Simulation summary

Q: What does DFT (r2SCAN) give for MoCrCo₂ (space group Fm3̄m)?
A: The nearest neighbours (Cr–Co) is 2.54 Å and the nearest neighbours (Mo–Co) is 2.54 Å.

Q: What does DFT (r2SCAN) give for Ba₄ONF₂ (space group P2/m)?
A: The nearest neighbours (Ba–N) is 2.70 Å, the nearest neighbours (Ba–O) is 2.74 Å and the nearest neighbours (Ba–F) is 2.85 Å.

Task: estimate the DFT (r2SCAN) result for Er₅Co₂Te₂ (space group Cmcm).
Answer: nearest neighbours (Co–Co) 2.36 Å, nearest neighbours (Er–Co) 2.78 Å and nearest neighbours (Er–Te) 3.12 Å

Q: What does r²SCAN+rVV10 give for AmS₃ (space group P2₁/m)?
A: The nearest neighbours (S–S) is 2.01 Å and the nearest neighbours (Am–S) is 2.75 Å.